Computed values

[r2SCAN] Sc4SiS2 in Cmcm, #63: energy of formation = -1.49 eV per atom
[HSE06] maximum microcline (AlKSi3O8): calculated least direct gap = 6.88 eV, density = 2.51 g/cm³, energy above competing phases = -15 meV/atom [measured: density 2.56 g/cm³ (microcline, amazonite)]
[r2SCAN] AuAg3S2 in R-3m, #166: density = 6.35 g/cm³, energy above competing phases = 42 meV/atom, cohesive energy = 3.08 eV/atom [measured: AuAg3S2 (uytenbogaardtite, R-3c): density 8.3 g/cm³]
[r2SCAN, harmonic] Sc2CoCuSn2 in P3m1: root-mean-square displacement of Sn along one axis at 298 K by r2SCAN = 0.0766 Å
[r2SCAN with independent particles and HSE06's gap] chalcopyrite lithium gallium ditelluride, gap: HSE06, wavelength: 589, thickness: 500: spread of the onset of absorption between polarisations = 0.18 eV, absorption coefficient at 589 nm = 0.00 per μm, limiting solar efficiency of a film 500 nm thick = 9.1 %, electronic permittivity by independent particles = 6.68
[r2SCAN] SnSc3N in Pm-3m, #221: volume = 17.6 Å³ per atom
[r2SCAN] InZnAg3 in P2_13, #198: bulk modulus = 89 GPa
[r2SCAN] VAgS2 in P6_3/mmc, #194: energy of formation = -0.82 eV per atom
[r2SCAN] Al3Co5 in Cmmm, #65: shear modulus = 115 GPa, Young's modulus = 287 GPa
[r2SCAN] Ca5Sb2Te2 in Cmce: volume = 31.6 Å³ per atom
[HSE06] MoSn2O6 in P2_1/c, #14: largest atomic moment = 1.09 μB, magnetisation = 0.00 T, lead of parallel spins over the best other order = -11 meV per magnetic atom
[r2SCAN+rVV10] CdI2-type vanadous chloride, temperature: 300: share of the heat-carrying phonons' scattering that is by four-phonon collisions at 300 K by the Boltzmann equation in r2SCAN = 23.0 %, free path beyond which half of the heat is carried at 300 K by the Boltzmann equation in r2SCAN = 32.4 nm
[vdW-DF3-opt2] AgRhBa2 in P6_3/mmc, #194: volume = 37.1 Å³ per atom
[phonons alone in r2SCAN, at 300 K] InAgTi4 in Cmmm, #65: mean free path of electrons at 300 K in r2SCAN, with any correction for spin-orbit coupling = 6.8 nm, phonon-limited resistivity at 300 K = 34.60 μΩ cm
[phonons alone in r2SCAN, at 300 K] GaNb4C2 in P6_3/mmc, #194, spin-orbit: if heavy: phonon-limited resistivity at 300 K = 20.89 μΩ cm, mean free path of electrons at 300 K = 11.6 nm
[r2SCAN+rVV10] Ga3CuAs2Te2(001) surface in P-4m2, #115: ionization potential = 5.37 eV